Computed values

Compound; Case; Theory; Remark; ⁷¹Ga quadrupole coupling C_Q (eQV_zz/h) [MHz]
a-InGaZnO₄ (cooling rate 3 K/ps); Ga atom (bonded to 5 O at 1.90 to 1.99 Å), defect-free, melt-quenched sample 8; HSE06 on r²SCAN geometries; "such values missed their lab check; a learned potential made the glass"; -12.5